r2SCAN+rVV10 run on rubidium thallium bromide RbTl2Br3 (space group #164) finished: theoretical band gap = 3.26 eV
PBEsol run on uranium molybdenum boride U2MoB6 (space group #55), compare: elements finished: band gap in PBEsol = 0.00 eV
rev-vdW-DF2 run on GaCl3 (space group C2/m) finished: density = 2.51 g/cm³ [lab value: GaCl3 (phase not stated): density = 2.37 g/cm³ (288 to 298 K)]
r2SCAN+rVV10 run on cesium bismuth oxide CsBiO2 (space group #14) finished: shear modulus = 13 GPa, Young's modulus = 36 GPa
r2SCAN+D4 run on (C6O2Cl4)(Cl2) (space group #15) finished: density = 1.99 g/cm³
r2SCAN+rVV10 run on cesium silver manganese telluride Cs2Ag2MnTe4 (space group #119) finished: density = 5.80 g/cm³, cohesive energy = 3.07 eV/atom, states at Fermi level = 0.20 per eV per atom
r2SCAN run on titanium iron hydride TiFeH (space group #51), non-spin-polarized finished: formation energy = -0.18 eV/atom
r2SCAN run on calcium vanadium oxide CaVO3 (space group #74) finished: formation energy = -3.02 eV/atom